First-principles data

compound & symmetry & system & method & configurational energy relative to the ordered Pm structure containing 25% unlike pairs [meV atom⁻¹] \\
\hline
S5 Se3 W4 & No. 6 & Pm ordered phase, 54% dissimilar pairs & GFN1-xTB (tight binding) & -3.135 \\